Q: What does r²SCAN+rVV10 give for tin bismuth antimonide (Sn₄Bi₂Sb) (R-3m, #166)?
A: The shear modulus of elasticity is 26.9 GPa, the elastic modulus is 67.8 GPa, the Poisson ratio is 0.26, the density ρ is 7.97 g/cm³, the hydrostatic bulk modulus is 47.0 GPa and the universal elastic anisotropy index is 1.5.

Q: What does r2SCAN give for strontium magnesium copper germanide (SrMg₂Cu₂Ge₂) (R-3m, #166)?
A: The shear modulus of elasticity is 45.5 GPa, the elastic modulus is 110 GPa, the Poisson ratio is 0.21, the density ρ is 4.95 g/cm³, the hydrostatic bulk modulus is 61.1 GPa and the universal elastic anisotropy index is 0.57.

Q: What does r²SCAN+rVV10 give for lanthanum bismuth nitride (La₃BiN) (P6₃/mmc, #194)?
A: The shear modulus of elasticity is 28.5 GPa, the elastic modulus is 73.6 GPa, the Poisson ratio is 0.29, the density ρ is 8.02 g/cm³, the hydrostatic bulk modulus is 58.9 GPa and the universal elastic anisotropy index is 0.28.

Task: estimate the r2SCAN result for strontium zinc oxide (Sr₂ZnO₃) (Pnma, #62).
Answer: shear modulus of elasticity 53.2 GPa, elastic modulus 135 GPa, Poisson ratio 0.27, density ρ 5.47 g/cm³, hydrostatic bulk modulus 96.0 GPa and universal elastic anisotropy index 0.10

Task: estimate the r2SCAN result for CaO₈TeZr₂ (Cmmm, #65).
Answer: shear modulus of elasticity 86.1 GPa, elastic modulus 223 GPa, Poisson ratio 0.30, density ρ 5.16 g/cm³, hydrostatic bulk modulus 180 GPa and universal elastic anisotropy index 1.5

Experiment gives GeO2 (amorphous) a Young's modulus of 43.1 GPa and a density of 3.638 g/cm³. Experiment gives GeO2 (amorphous, vitreous) a Poisson's ratio of 0.19 (77 K). Experiment gives GeO2 (tetragonal, P42/mnm) a shear modulus of 150 GPa and a bulk modulus of 259 GPa.
Task: estimate the r2SCAN result for GeO2 (I4/m).
Answer: shear modulus of elasticity 61.6 GPa, elastic modulus 162 GPa, Poisson ratio 0.32, density ρ 5.10 g/cm³, hydrostatic bulk modulus 142 GPa and universal elastic anisotropy index 4.9

Q: What does r2SCAN give for tantalum vanadium carbide (TaV₂C) (Cmcm, #63)?
A: The shear modulus of elasticity is 164 GPa, the elastic modulus is 410 GPa, the Poisson ratio is 0.25, the density ρ is 10.4 g/cm³, the hydrostatic bulk modulus is 270 GPa and the universal elastic anisotropy index is 0.11.

Task: estimate the r²SCAN+rVV10 result for C4H8ClCuOS (P21/c).
Answer: shear modulus of elasticity 9.9 GPa, elastic modulus 24.9 GPa, Poisson ratio 0.26, density ρ 2.13 g/cm³, hydrostatic bulk modulus 16.6 GPa and universal elastic anisotropy index 1.5

Task: estimate the r2SCAN result for barium indium ruthenium oxide (Ba₂InRuO₆) (Fm-3m, #225).
Answer: shear modulus of elasticity 86.5 GPa, elastic modulus 219 GPa, Poisson ratio 0.27, density ρ 7.02 g/cm³, hydrostatic bulk modulus 156 GPa and universal elastic anisotropy index 0.01

In the lab, Cu2MgS4Si (Pmn21) shows a density of 3.392 g/cm³ (orthorhombic, from X-ray cell).
Q: What does r2SCAN give for wurtzite-stannite Cu₂MgS₄Si?
A: The shear modulus of elasticity is 31.2 GPa, the elastic modulus is 82.9 GPa, the Poisson ratio is 0.33, the density ρ is 3.43 g/cm³, the hydrostatic bulk modulus is 79.8 GPa and the universal elastic anisotropy index is 0.18.

Task: estimate the r²SCAN+rVV10 result for indium tin selenide (InSn₂Se₄) (I-42d, #122).
Answer: shear modulus of elasticity 16.4 GPa, elastic modulus 42.8 GPa, Poisson ratio 0.31, density ρ 5.67 g/cm³, hydrostatic bulk modulus 36.0 GPa and universal elastic anisotropy index 0.85

Q: What does r²SCAN+rVV10 give for As₂Se₆Te (C2/m, #12)?
A: The shear modulus of elasticity is 16.4 GPa, the elastic modulus is 43.1 GPa, the Poisson ratio is 0.31, the density ρ is 5.71 g/cm³, the hydrostatic bulk modulus is 33.9 GPa and the universal elastic anisotropy index is 2.4.

Task: estimate the r2SCAN result for intermetallic NiPtZn (Cm, #8).
Answer: shear modulus of elasticity 69.2 GPa, elastic modulus 186 GPa, Poisson ratio 0.34, density ρ 13.5 g/cm³, hydrostatic bulk modulus 196 GPa and universal elastic anisotropy index 1.1

Task: estimate the r2SCAN result for barium yttrium platinum phosphide (BaYPt₂P₂) (P-3m1, #164).
Answer: shear modulus of elasticity 45.3 GPa, elastic modulus 119 GPa, Poisson ratio 0.31, density ρ 8.72 g/cm³, hydrostatic bulk modulus 103 GPa and universal elastic anisotropy index 0.35

Task: estimate the r2SCAN result for niobium molybdenum oxide (Nb₁₂MoO₃₃) (P1, #1).
Answer: shear modulus of elasticity 68.2 GPa, elastic modulus 180 GPa, Poisson ratio 0.32, density ρ 4.53 g/cm³, hydrostatic bulk modulus 169 GPa and universal elastic anisotropy index 1.0

Task: estimate the r2SCAN result for BInO₂ (P4₁, #76).
Answer: shear modulus of elasticity 14.5 GPa, elastic modulus 35.9 GPa, Poisson ratio 0.24, density ρ 4.30 g/cm³, hydrostatic bulk modulus 17.9 GPa and universal elastic anisotropy index 2.4

Q: What does r2SCAN give for CaNbO₆Sb (P-31c, #163)?
A: The shear modulus of elasticity is 50.7 GPa, the elastic modulus is 131 GPa, the Poisson ratio is 0.30, the density ρ is 4.83 g/cm³, the hydrostatic bulk modulus is 94.1 GPa and the universal elastic anisotropy index is 0.92.

Task: estimate the r²SCAN+U result for AgMoO₈S₂ (C2/m, #12).
Answer: shear modulus of elasticity 21.2 GPa, elastic modulus 54.7 GPa, Poisson ratio 0.29, density ρ 4.09 g/cm³, hydrostatic bulk modulus 31.2 GPa and universal elastic anisotropy index 2.2

Task: estimate the r²SCAN+U result for Fe2Ti3V(PO4)6 (P1).
Answer: shear modulus of elasticity 53.5 GPa, elastic modulus 142 GPa, Poisson ratio 0.33, density ρ 3.29 g/cm³, hydrostatic bulk modulus 138 GPa and universal elastic anisotropy index 0.38

Q: What does r2SCAN give for Ti5Nb3 (Pmm2)?
A: The shear modulus of elasticity is 31.4 GPa, the elastic modulus is 86.7 GPa, the Poisson ratio is 0.38, the density ρ is 6.08 g/cm³, the hydrostatic bulk modulus is 121 GPa and the universal elastic anisotropy index is 0.30.

As measured, Ni2SnZr (Fm-3m) has a density of 8.82 g/cm³ (MnCu2Al type (Heusler), X-ray density, X-ray powder diffraction).
Q: What does r2SCAN give for L21 Ni₂SnZr?
A: The shear modulus of elasticity is 54.1 GPa, the elastic modulus is 146 GPa, the Poisson ratio is 0.35, the density ρ is 8.85 g/cm³, the hydrostatic bulk modulus is 162 GPa and the universal elastic anisotropy index is 0.95.

Q: What does r2SCAN give for B₂C₂Nd (P4/mbm, #127)?
A: The shear modulus of elasticity is 129 GPa, the elastic modulus is 311 GPa, the Poisson ratio is 0.21, the density ρ is 5.68 g/cm³, the hydrostatic bulk modulus is 160 GPa and the universal elastic anisotropy index is 0.71.

Q: What does r2SCAN give for titanium tantalum sulfide (TiTa₄S₈) (P6₃/mmc, #194)?
A: The shear modulus of elasticity is 66.1 GPa, the elastic modulus is 156 GPa, the Poisson ratio is 0.18, the density ρ is 7.17 g/cm³, the hydrostatic bulk modulus is 77.0 GPa and the universal elastic anisotropy index is 0.39.

Q: What does r2SCAN give for Pd7InBi2P2 (I4/mmm)?
A: The shear modulus of elasticity is 35.7 GPa, the elastic modulus is 97.1 GPa, the Poisson ratio is 0.36, the density ρ is 9.70 g/cm³, the hydrostatic bulk modulus is 116 GPa and the universal elastic anisotropy index is 1.1.

Task: estimate the r²SCAN+U result for NiO₇P₂Zn (P2₁/c, #14).
Answer: shear modulus of elasticity 61.8 GPa, elastic modulus 160 GPa, Poisson ratio 0.30, density ρ 4.16 g/cm³, hydrostatic bulk modulus 129 GPa and universal elastic anisotropy index 0.38

Task: estimate the r2SCAN result for yttrium scandium fluoride (YScF₆) (Fm-3m, #225).
Answer: shear modulus of elasticity 35.7 GPa, elastic modulus 94.2 GPa, Poisson ratio 0.32, density ρ 2.79 g/cm³, hydrostatic bulk modulus 87.1 GPa and universal elastic anisotropy index 7.5

Task: estimate the r2SCAN result for intermetallic Pt₅Au₃ (Cmmm, #65).
Answer: shear modulus of elasticity 42.1 GPa, elastic modulus 119 GPa, Poisson ratio 0.41, density ρ 20.2 g/cm³, hydrostatic bulk modulus 221 GPa and universal elastic anisotropy index 0.97

Q: What does r2SCAN give for TaFe2B2 (I4/mmm)?
A: The shear modulus of elasticity is 154 GPa, the elastic modulus is 380 GPa, the Poisson ratio is 0.24, the density ρ is 10.5 g/cm³, the hydrostatic bulk modulus is 242 GPa and the universal elastic anisotropy index is 1.4.

Task: estimate the r²SCAN+rVV10 result for C₂H₆BiN₉OS (P-1, #2).
Answer: shear modulus of elasticity 12.9 GPa, elastic modulus 33.0 GPa, Poisson ratio 0.27, density ρ 3.03 g/cm³, hydrostatic bulk modulus 23.6 GPa and universal elastic anisotropy index 0.80

Q: What does r²SCAN+rVV10 give for CuSSrTe₂Y (Cmcm, #63)?
A: The shear modulus of elasticity is 33.6 GPa, the elastic modulus is 83.3 GPa, the Poisson ratio is 0.24, the density ρ is 5.59 g/cm³, the hydrostatic bulk modulus is 53.2 GPa and the universal elastic anisotropy index is 0.17.

Task: estimate the r2SCAN result for intermetallic La₄RhAu (P4/mcc, #124).
Answer: shear modulus of elasticity 7.3 GPa, elastic modulus 20.8 GPa, Poisson ratio 0.43, density ρ 7.99 g/cm³, hydrostatic bulk modulus 48.5 GPa and universal elastic anisotropy index 1.8

As measured, CdSeO3(H2O) (orthorhombic) has a density of 4.355 g/cm³ (calculated from X-ray cell).
Q: What does r²SCAN+rVV10 give for CdSeO₃·H₂O (Pnma, #62)?
A: The shear modulus of elasticity is 14.7 GPa, the elastic modulus is 38.1 GPa, the Poisson ratio is 0.30, the density ρ is 4.52 g/cm³, the hydrostatic bulk modulus is 26.1 GPa and the universal elastic anisotropy index is 1.6.